[r2SCAN + T-matrix and Boltzmann transport] zinc-blende GaP (space group #216), Na_{Ga}, defect charge -2, concentration 1e20 cm⁻³, carrier-phonon scattering not included (remark: this method missed its lab check on dopants that give free carriers; the defect's scattering is probably a little low): average rate of phonon scattering by defects at 0.5 THz from bond-stiffness changes alone = 0.052 ns⁻¹, average rate of phonon scattering by defects at 1 THz from bond-stiffness changes alone = 1.2 ns⁻¹, average rate of phonon scattering by defects at 1.5 THz from bond-stiffness changes alone = 38 ns⁻¹, average rate of phonon scattering by defects at 2 THz from bond-stiffness changes alone = 78 ns⁻¹, average rate of phonon scattering by defects at 3 THz from bond-stiffness changes alone = 84 ns⁻¹
[PBEsol (partly with r2SCAN force constants) + T-matrix and Boltzmann transport] zinc-blende AsIn, Ca_{In}, defect charge -1, concentration 1e20 cm⁻³, carrier-phonon scattering not included (remark: the same calculation in r2SCAN missed its lab check on dopants that give free carriers; the defect's scattering is probably a little low; the host's gap nearly or wholly closes in this functional): average rate of phonon scattering by defects at 0.5 THz from bond-stiffness changes alone = 0.78 ns⁻¹, average rate of phonon scattering by defects at 1 THz from bond-stiffness changes alone = 160 ns⁻¹, average rate of phonon scattering by defects at 1.5 THz from bond-stiffness changes alone = 53 ns⁻¹, average rate of phonon scattering by defects at 2 THz from bond-stiffness changes alone = 45 ns⁻¹
[r2SCAN + T-matrix and Boltzmann transport] diamond cubic Si, Pd_{Si}, neutral, defect concentration 1 × 10²⁰ cm⁻³ (remark: this method missed its lab check; rough, as its electronic state depends on the k-points; rough, as an atom is too loosely held to be harmonic): average rate of phonon scattering by defects at 1 THz from bond-stiffness changes alone = 100 ns⁻¹, average rate of phonon scattering by defects at 1.5 THz from bond-stiffness changes alone = 200 ns⁻¹, average rate of phonon scattering by defects at 2 THz from bond-stiffness changes alone = 65 ns⁻¹, average rate of phonon scattering by defects at 3 THz from bond-stiffness changes alone = 140 ns⁻¹, average rate of phonon scattering by defects at 4 THz from bond-stiffness changes alone = 120 ns⁻¹, average rate of phonon scattering by defects at 6 THz from bond-stiffness changes alone = 110 ns⁻¹
[HSE06 (partly with r2SCAN force constants) + T-matrix and Boltzmann transport] wurtzite AlN (space group P63mc), P on Al's site, neutral, 1e20 defects/cm³ (remark: the same calculation in r2SCAN missed its lab check): average rate of phonon scattering by defects at 2 THz from bond-stiffness changes alone = 2.7 ns⁻¹, average rate of phonon scattering by defects at 3 THz from bond-stiffness changes alone = 27 ns⁻¹, average rate of phonon scattering by defects at 4 THz from bond-stiffness changes alone = 210 ns⁻¹, average rate of phonon scattering by defects at 6 THz from bond-stiffness changes alone = 110 ns⁻¹, average rate of phonon scattering by defects at 8 THz from bond-stiffness changes alone = 120 ns⁻¹, average rate of phonon scattering by defects at 12 THz from bond-stiffness changes alone = 120 ns⁻¹
[HSE06 (partly with r2SCAN force constants) + T-matrix and Boltzmann transport] monoclinic ZrO2 (space group P21/c), Sb on Zr's site, charge +1, no free-carrier scattering, 1e20 defects/cm³ (remark: the same calculation in r2SCAN missed its lab check on dopants that give free carriers; the defect's scattering is probably a little low; the host's anharmonic force constants fit less well than usual): average rate of phonon scattering by defects at 1.5 THz from bond-stiffness changes alone = 6.3 ns⁻¹, average rate of phonon scattering by defects at 2 THz from bond-stiffness changes alone = 39 ns⁻¹, average rate of phonon scattering by defects at 3 THz from bond-stiffness changes alone = 68 ns⁻¹, average rate of phonon scattering by defects at 4 THz from bond-stiffness changes alone = 52 ns⁻¹, average rate of phonon scattering by defects at 6 THz from bond-stiffness changes alone = 60 ns⁻¹, average rate of phonon scattering by defects at 8 THz from bond-stiffness changes alone = 84 ns⁻¹
[PBEsol (partly with r2SCAN force constants) + T-matrix and Boltzmann transport] C (space group Fd-3m), Ni on C's site, charge -1, 3 unpaired electrons, no free-carrier scattering, 1e20 defects/cm³ (remark: the same calculation in r2SCAN missed its lab check on dopants that give free carriers; leaves out scattering by the defect's spin or reorientation; from a small supercell, whose images affect the defect strongly): average rate of phonon scattering by defects at 4 THz from bond-stiffness changes alone = 0.16 ns⁻¹, average rate of phonon scattering by defects at 6 THz from bond-stiffness changes alone = 0.87 ns⁻¹, average rate of phonon scattering by defects at 8 THz from bond-stiffness changes alone = 3.2 ns⁻¹, average rate of phonon scattering by defects at 12 THz from bond-stiffness changes alone = 47 ns⁻¹, average rate of phonon scattering by defects at 16 THz from bond-stiffness changes alone = 160 ns⁻¹, average rate of phonon scattering by defects at 24 THz from bond-stiffness changes alone = 84 ns⁻¹
[HSE06 (partly with r2SCAN force constants) + T-matrix and Boltzmann transport] 4H-SiC (space group P63mc), Mo on Si's site, 4H polytype, quasi-cubic (k) Si site, charge +2, no free-carrier scattering, 1e20 defects/cm³ (remark: the same calculation in r2SCAN missed its lab check on dopants that give free carriers; the defect's scattering is probably a little low; from a small supercell, whose images affect the defect strongly): average rate of phonon scattering by defects at 2 THz from bond-stiffness changes alone = 0.22 ns⁻¹, average rate of phonon scattering by defects at 3 THz from bond-stiffness changes alone = 1.1 ns⁻¹, average rate of phonon scattering by defects at 4 THz from bond-stiffness changes alone = 3.5 ns⁻¹, average rate of phonon scattering by defects at 6 THz from bond-stiffness changes alone = 19 ns⁻¹, average rate of phonon scattering by defects at 8 THz from bond-stiffness changes alone = 70 ns⁻¹, average rate of phonon scattering by defects at 12 THz from bond-stiffness changes alone = 51 ns⁻¹
[HSE06 (partly with r2SCAN force constants) + T-matrix and Boltzmann transport] cubic MgO (space group #225), C_{O}, defect charge -2, concentration 1e20 cm⁻³, carrier-phonon scattering not included (remark: the same calculation in r2SCAN missed its lab check on dopants that give free carriers; the defect's scattering is probably a little low): average rate of phonon scattering by defects at 2 THz from bond-stiffness changes alone = 0.16 ns⁻¹, average rate of phonon scattering by defects at 3 THz from bond-stiffness changes alone = 0.82 ns⁻¹, average rate of phonon scattering by defects at 4 THz from bond-stiffness changes alone = 4.1 ns⁻¹, average rate of phonon scattering by defects at 6 THz from bond-stiffness changes alone = 64 ns⁻¹, average rate of phonon scattering by defects at 8 THz from bond-stiffness changes alone = 170 ns⁻¹, average rate of phonon scattering by defects at 12 THz from bond-stiffness changes alone = 170 ns⁻¹
[HSE06 (partly with r2SCAN force constants) + T-matrix and Boltzmann transport] c-BN, Fe_{i}, defect charge +2, concentration 1e20 cm⁻³, carrier-phonon scattering not included (remark: the same calculation in r2SCAN missed its lab check on dopants that give free carriers; the defect's scattering is probably a little low; from a small supercell, whose images affect the defect strongly; rough, as a distortion around the defect is nearly unstable): average rate of phonon scattering by defects at 3 THz from bond-stiffness changes alone = 68 ns⁻¹, average rate of phonon scattering by defects at 4 THz from bond-stiffness changes alone = 1200 ns⁻¹, average rate of phonon scattering by defects at 6 THz from bond-stiffness changes alone = 340 ns⁻¹, average rate of phonon scattering by defects at 8 THz from bond-stiffness changes alone = 39 ns⁻¹, average rate of phonon scattering by defects at 12 THz from bond-stiffness changes alone = 150 ns⁻¹, average rate of phonon scattering by defects at 16 THz from bond-stiffness changes alone = 140 ns⁻¹
[HSE06 (partly with r2SCAN force constants) + T-matrix and Boltzmann transport] argutite (GeO2), Cl_{O}, defect charge +1, concentration 1e20 cm⁻³, carrier-phonon scattering not included (remark: the same calculation in r2SCAN missed its lab check on dopants that give free carriers; the defect's scattering is probably a little low; rough, as an atom is too loosely held to be harmonic): average rate of phonon scattering by defects at 1.5 THz from bond-stiffness changes alone = 2.7 ns⁻¹, average rate of phonon scattering by defects at 2 THz from bond-stiffness changes alone = 10 ns⁻¹, average rate of phonon scattering by defects at 3 THz from bond-stiffness changes alone = 120 ns⁻¹, average rate of phonon scattering by defects at 4 THz from bond-stiffness changes alone = 18 ns⁻¹, average rate of phonon scattering by defects at 6 THz from bond-stiffness changes alone = 59 ns⁻¹, average rate of phonon scattering by defects at 8 THz from bond-stiffness changes alone = 53 ns⁻¹
[HSE06 (partly with r2SCAN force constants) + T-matrix and Boltzmann transport] ZB AsGa, H_{As}, charge state -2, off-site H (interstitial–vacancy-like), free-carrier scattering neglected, defect concentration 1×10²⁰ cm⁻³ (remark: the same calculation in r2SCAN missed its lab check on dopants that give free carriers; the defect's scattering is probably a little low; from a small supercell, whose images affect the defect strongly; rough, as an atom is too loosely held to be harmonic): average rate of phonon scattering by defects at 0.5 THz from bond-stiffness changes alone = 520 ns⁻¹, average rate of phonon scattering by defects at 1 THz from bond-stiffness changes alone = 17 ns⁻¹, average rate of phonon scattering by defects at 1.5 THz from bond-stiffness changes alone = 91 ns⁻¹, average rate of phonon scattering by defects at 2 THz from bond-stiffness changes alone = 83 ns⁻¹, average rate of phonon scattering by defects at 3 THz from bond-stiffness changes alone = 100 ns⁻¹, average rate of phonon scattering by defects at 4 THz from bond-stiffness changes alone = 170 ns⁻¹
[PBEsol (partly with r2SCAN force constants) + T-matrix and Boltzmann transport] cubic AlP, Ti_{Al}, defect charge +1, concentration 1e20 cm⁻³, carrier-phonon scattering not included (remark: the same calculation in r2SCAN missed its lab check on dopants that give free carriers; the defect's scattering is probably a little low): average rate of phonon scattering by defects at 1 THz from bond-stiffness changes alone = 0.26 ns⁻¹, average rate of phonon scattering by defects at 1.5 THz from bond-stiffness changes alone = 1.5 ns⁻¹, average rate of phonon scattering by defects at 2 THz from bond-stiffness changes alone = 5.6 ns⁻¹, average rate of phonon scattering by defects at 3 THz from bond-stiffness changes alone = 50 ns⁻¹, average rate of phonon scattering by defects at 4 THz from bond-stiffness changes alone = 70 ns⁻¹, average rate of phonon scattering by defects at 6 THz from bond-stiffness changes alone = 48 ns⁻¹